| crystal | symmetry | theory | result |
|---|---|---|---|
| Sr2Ir4GaSi3 | P-4m2 | DFT-r2SCAN | V/N 17.8 Å³ per atom |
| orthorhombic Cu2Yb | Imma | DFT-r2SCAN | small-sphere absorption in water over the 400–700 nm range 22 μm²/μm³; small-sphere absorption in water over the 700–1350 nm range 4.6 μm²/μm³ |
| monoclinic (NH4)2CdNi(SCN)6 | P2_1/c | r2SCAN+rVV10 | mean Bader atomic volume of cadmium 16.8 Å³; mean Bader atomic volume of nickel 8.5 Å³; mean Bader atomic volume of carbon 11.0 Å³; mean Bader atomic volume of nitrogen 18.2 Å³; mean Bader atomic volume of hydrogen 3.0 Å³; mean Bader atomic volume of sulfur 28.4 Å³ |
| tetragonal spinel Rh2CuO4 | - | DFT-r2SCAN | DOS at the Fermi level 0.33 per eV per atom |